According to DFT-PBEsol, Hg2Ge2SeS in P21/m, monoclinic has a lattice constant a of 7.101 Å, a lattice constant b of 5.472 Å, a lattice constant c of 7.385 Å, a density of 7.703 g/cm³, a mean distance to the nearest neighbour of 2.627 Å and a β of the conventional cell of 98.96 °.